{"formula": "anatase TiO₂(101) after O-to-Cl exchange of 3.4 O atoms/nm² (2 Cl per O removed), starting from the clean surface", "case": "reaction O(surface) + Cl2(g) → 2 Cl(surface) + 1/2 O2(g), 1.16 nm² supercell", "xc": "RPBE//r2SCAN+rVV10", "remark": "not checked against measurements", "mean reaction energy (from zero up to this coverage) [eV]": 0.37}